DFT results

formula; symmetry; theory; remark; result
rhombohedral ZnCd3Se4; R3m; PET-MAD-S 1.6 (machine-learned potential); -; "elastic constant C44 15.55 GPa; Poisson's ratio (Hill average) 0.344; longitudinal speed of sound in a polycrystal 3.680 km/s; transverse speed of sound in a polycrystal 1.796 km/s; elastic Debye temperature 199.6 K"
trigonal Be4Mg2Se3Te3; P3m1; r2SCAN meta-GGA; -; formation energy -0.78 eV/atom
monoclinic W2N3Cl3; Pm; rev-vdW-DF2; doubtful; electron effective mass 1.48 m_e
CuInSi2O6; R3; GW (G0W0@PBEsol); -; calculated band gap 1.89 eV